DFT results

Compound  Space group  Case  Functional  Remark  Result
Sb₄Se₃  R-3m, rhombohedral  tellurium substitutional on selenium (Te_Se) (site 3 of 3), 16.7% Te doping  rev-vdW-DF2  -  density of states within about 0.4 eV of the Fermi level 0.134 states/eV per atom
RbAu₃Si  R3, rhombohedral  arsenic substitutional on silicon (As_Si), 1-in-7 replacement  r2SCAN  -  lattice constant a 6.805 Å; lattice constant c 8.819 Å; mean distance from the doped site to its 6 nearest neighbours 2.633 Å; change in volume per atom 0.596 %
dicalcium stannate  Pbam, orthorhombic  niobium substitutional on tin (Nb_Sn), 1-in-4 replacement  r2SCAN  -  net spin moment of the cell 1 μB
Mg₁₄InBi  P-6m2, hexagonal  neutral magnesium vacancy (V_Mg) (next to 12 Mg), 48-atom supercell, referenced to the pure elements  PET-OMat-S (machine-learned potential)  -  defect formation energy 0.8 eV
LaGaAl₂O₆  P-1, triclinic  -  PBEsol  -  calculated band gap 3.5 eV
Zr3S  Cmcm  (010) surface, 15.0 Å film  PBEsol  -  work function 4.0 eV
Ba₅Mg₄Au₄  P-1, triclinic  calcium substitutional on magnesium (Ca_Mg), 1-in-8 replacement  PBEsol  -  lattice constant a 4.720 Å; lattice constant b 9.404 Å; lattice constant c 9.401 Å; mean distance from the doped site to its 8 nearest neighbours 3.192 Å; change in volume per atom 2.165 %
AgNO3  P21212  -  PBEsol  -  calculated smallest direct gap 2.038 eV
K₂MnGeF₆  R-3, rhombohedral  (10-10) facet, 7.0 Å slab  PBEsol+U  doubtful: it includes the strain energy of another functional's geometry  surface energy 0.4 J/m²
Pd4Au5  I4/mmm  (110) surface, 12.0 Å film  r2SCAN+D3(BJ)-ATM  -  work function 5.3 eV
Ta3Si2  P4/mbm  neutral H interstitial, 30-atom cell, Si-rich  HSE06  doubtful: it includes the strain energy of another functional's geometry  defect formation energy 0.3 eV
Hf3Zr3Nb2N8  C2/m  neutral C interstitial, 48-atom cell  r2SCAN  -  largest shift of a host atom 0.336 Å
Al₄TiO₈  C2/m, monoclinic  zinc substitutional on aluminum (Zn_Al) (4-fold site), 1-in-12 replacement  PBEsol  -  net spin moment of the cell 1 μB; largest spin moment on one atom 0.132 μB
CdZn₃O₄  Pm, monoclinic  copper substitutional on cadmium (Cu_Cd) (site 2 of 2), 1-in-4 replacement  r2SCAN+D3(BJ)-ATM  -  net spin moment of the cell 1 μB; largest spin moment on one atom 0.654 μB
W₂ReS₃Se₃  Cm, monoclinic  2D sheet, 1 ML  HSE06+D3(BJ)  doubtful: it includes the strain energy of another functional's geometry  energy of formation -0.5 eV per atom
chalcopyrite silver indium diselenide  -  (110) facet, 4.3 Å slab  SCAN  doubtful: it includes the strain energy of another functional's geometry  surface energy 0.3 J/m²
Mg₂Cd₄S₂TeSe₃  C2, monoclinic  -  LDA  -  energy of mixing from MgCd2SSe2 and MgCd2STe2 in the Immm structure 7.372 meV/atom
CaNbB4  P6/mmm  -  r2SCAN  -  volume 10 Å³ per atom
Au₃Ag₂  I4/mmm, tetragonal  neutral silver interstitial (Agᵢ), Ag-rich environment, 25 atoms per supercell  r2SCAN  -  defect formation energy 3.5 eV
Mg₅Cu  -  thin film exposing the (10-10) face, film thickness ca. 9 Å, Miller–Bravais indices {11-20} in the underlying hexagonal lattice  sX-LDA  -  work function 3.7 eV
BeCd₃S₄  P-43m, cubic  selenium substitutional on sulfur (Se_S), 1-in-16 replacement  PET-OMat-S (machine-learned potential)  -  substitution energy 0.2 eV
LuH₂O₂Cl  P2₁/m, monoclinic  neutral lutetium vacancy (V_Lu), supercell of 24 atoms  HSE06  -  mean outward shift of the defect site's first shell of neighbours 0.303 Å; largest shift of a host atom 1.214 Å
Mn₃Al₂B₂  Cmmm, orthorhombic  (100) facet, 7.1 Å slab  PBEsol  doubtful  net moment 0.6 μB per atom
Zr₆RuIn  R-3, rhombohedral  neutral indium interstitial (Inᵢ), supercell of 32 atoms  PBEsol  -  density of states within about 0.4 eV of the Fermi level 0.987 states/eV per atom